1. cubic La6NiSn2 (No. 225), Cu on the Ni site, 1 in 4: HSE density of states within about 0.4 eV of the Fermi level 0.859 states/eV per atom
2. tetragonal Ba2TiRuO6 (No. 123), neutral antisite Ru on the Ti sublattice, 40-atom cell: HSE density of states within about 0.4 eV of the Fermi level 0.054 states/eV per atom, spin polarisation near the Fermi level -98.22 %, net spin moment of the cell 10 μB, largest spin moment on one atom 1.348 μB
3. YC2 (C2/m): HSE density of states within about 0.4 eV of the Fermi level 0.084 states/eV per atom
4. monoclinic MnFe3PtNi3 (No. 8): GGA-PBEsol (remark: not the ground state) density of states within about 0.4 eV of the Fermi level 1.330 states/eV per atom, spin polarisation near the Fermi level -6.10 %, largest spin moment on one atom 2.541 μB
5. Mn3Al2B2 (Cmmm), neutral Al-on-Mn antisite (6-fold site), 35-atom cell: GGA-PBEsol density of states within about 0.4 eV of the Fermi level 0.642 states/eV per atom, spin polarisation near the Fermi level -26.83 %, net spin moment of the cell 7.953 μB, largest spin moment on one atom 1.660 μB
6. tetragonal ordered BaIn0.5Ga1.5Ge2 (No. 115), neutral missing Ga atom (5-fold site), 30-atom cell: HSE density of states within about 0.4 eV of the Fermi level 0.260 states/eV per atom
7. TiPd2 (I4/mmm), Au substituting for Ti, 20% Au: r²SCAN density of states within about 0.4 eV of the Fermi level 0.605 states/eV per atom
8. MnPtGe (P-6m2): GGA-PBEsol density of states within about 0.4 eV of the Fermi level 0.488 states/eV per atom, spin polarisation near the Fermi level -25.87 %, largest spin moment on one atom 3.550 μB
9. trigonal Zr2VCN2 (No. 156), Mo on the vanadium site, 1 in 4: r²SCAN density of states within about 0.4 eV of the Fermi level 0.413 states/eV per atom
10. rhombohedral RhNiCu2 (No. 166), neutral missing Ni atom, 36-atom cell: r²SCAN density of states within about 0.4 eV of the Fermi level 0.950 states/eV per atom, spin polarisation near the Fermi level -37.51 %, net spin moment of the cell 7.362 μB, largest spin moment on one atom 0.657 μB
11. ε-TaN (No. 189), Co on the Ta site (6-fold site), 1 in 18: r²SCAN density of states within about 0.4 eV of the Fermi level 0.148 states/eV per atom
12. monoclinic Sc3Cu6Ga5 (No. 12): r2SCAN+SOC density of states within about 0.4 eV of the Fermi level 0.472 states/eV per atom
13. TaNb3P4 (Cm), W substituting for Ta (site 2 of 2), 1 in 4: GGA-PBEsol density of states within about 0.4 eV of the Fermi level 0.267 states/eV per atom
14. tetragonal MgLa2Co2 (No. 127): GGA-PBEsol density of states within about 0.4 eV of the Fermi level 1.232 states/eV per atom
15. trigonal CrTiWN3 (No. 156), Ni on the Cr site, 1 in 4: r²SCAN density of states within about 0.4 eV of the Fermi level 0.348 states/eV per atom, spin polarisation near the Fermi level 23.53 %, net spin moment of the cell 6.684 μB, largest spin moment on one atom 2.382 μB
16. tetragonal MnFe6Co (No. 139), Zn on the Fe site (next to 8 Fe), 1 in 24: GAM density of states within about 0.4 eV of the Fermi level 0.837 states/eV per atom, spin polarisation near the Fermi level -43.67 %, net spin moment of the cell 78.91 μB, largest spin moment on one atom 2.879 μB